1. Al2CS (C222): HSE06 calculated band gap 2.10 eV
2. VTa2N5 (Cmcm): HSE06 calculated least direct gap 1.52 eV
3. (100)-oriented HfGe7Se16 surface (P-4): r²SCAN+rVV10 surface energy 0.48 J/m²
4. Zn23SiS24 (Cm): r2SCAN density 4.03 g/cm³, energy above competing phases 57 meV/atom, cohesive energy 3.19 eV/atom